First-principles data

1. the product complex of the gas-phase protolysis Ru(dmpd)2 + N2H4 → Ru(NH2NH)(dmpd) + Hdmpd, singlet; Hdmpd: 2,4-dimethyl-1,3-pentadiene, dmpd: 2,4-dimethylpentadienyl: ωB97X-D3(BJ) entropy at 298 K and 1 bar relative to the separated reactants -165.6 J/(mol K), total Hirshfeld charge on the first reactant's atoms 0.20 e